Simulation summary

* near-interface N vacancy in SiO$_{2}$/Si$_{3}$N$_{4}$, within a-Si$_{3}$N$_{4}$, 3.6 Å beyond interface 2, first shell of 3 Si: HISS (remark: one site in one model; the glass itself may hold the carrier; the same calculation in HSE06 missed its lab check) thermodynamic transition level ε(-1/-2) relative to the valence band maximum of amorphous Si$_{3}$N$_{4}$ 4.40 eV